First-principles data

HSE06@PBE run on Hf2ZrS4Se2, two-dimensional crystal, +3.2% uniaxial strain along the shortest lattice vector finished: E_vac − E_CBM = 4.61 eV
SCAN run on LaYAl2O6 (P4/mmm) finished: computed Eg (direct) = 3.753 eV
GGA-PBE run on ZrV3O8 (C2/m), uniaxial strain ε = -3% along [010] finished: electronic density of states near the Fermi level (within about 0.4 eV) = 0.494 states/eV per atom, spin polarization near the Fermi level = 87.35 %, maximum site-projected spin moment = 0.883 Bohr magnetons, E(ε) − E(0) = 7.448 meV per atom, uniaxial tensile stress (negative in compression) = -8.339 GPa
PET-MAD-S 1.6 (machine-learned potential) run on Ba2PbGeF12 (C2/m), uniaxial strain ε = -4.5% along [010] finished: E(ε) − E(0) = 5.699 meV per atom, uniaxial tensile stress (negative in compression) = -2.487 GPa
Stillinger-Weber (force field) run on CdHgZn2S4 (Cm), ε_biax = -2.4% in the (010) plane finished: E(ε) − E(0) = 11.86 meV per atom, avg. in-plane stress (+ = tension) = -3.619 GPa
GGA-PBEsol run on Li2TaNbO6 (Fm-3m) finished: E_form = -2.58 eV/atom
SevenNet-l3i5 (machine-learned potential) run on Sn2Mo2S7Se (Pm) (remark: doubtful: it includes the strain energy of another functional's geometry) finished: E_form = -0.29 eV/atom
CHGNet 0.3.0 (machine-learned potential) run on WC-type VN (remark: without LO-TO splitting) finished: ω_max(Γ) = 339 1/cm
GGA-PBEsol run on ZrNbO4 (P-4m2) finished: electronic density of states near the Fermi level (within about 0.2 eV) = 0.635 states/eV per atom
GGA-PBE run on Sc6InN7 (C2/m), under +6.75% shear between [010] and [100] finished: computed VBM–CBM gap = 0.40 eV
SevenNet-l3i5 (machine-learned potential) run on Sc2InGaO6 (P-3m1) finished: bulk modulus B0 = 153 GPa
GGA-PBE run on Zn2SeTe (P-4m2), under uniaxial strain of +2% in the [110] direction, other dimensions fixed finished: average nearest-neighbour interatomic distance = 2.571 Å, shortest center-to-vertex distance in the Te coordination polyhedron = 2.659 Å, d_max from Te to its first coordination shell = 2.659 Å
GGA-PBE run on Hf2CSi (R-3m), at a pressure of 8 GPa finished: unit-cell parameter a = 3.247 Å, c = 19.63 Å, ρ = 11.04 g/cm3, average nearest-neighbour interatomic distance = 2.382 Å, shortest center-to-vertex distance in the Hf coordination polyhedron = 2.259 Å, d_max from Hf to its first coordination shell = 2.259 Å
PW91 run on NiFe (R-3m) (remark: doubtful: it includes the strain energy of another functional's geometry) finished: E_form = 0.00 eV/atom
MACE-MPA-0 (machine-learned potential) run on Sc3GaAs4 (P3m1) (remark: doubtful) finished: lowest zone-center optical phonon frequency (negative if imaginary) = 37.06 1/cm
BLYP run on CoRu (P63/mmc) finished: net magnetization = 0.75 Bohr magnetons per atom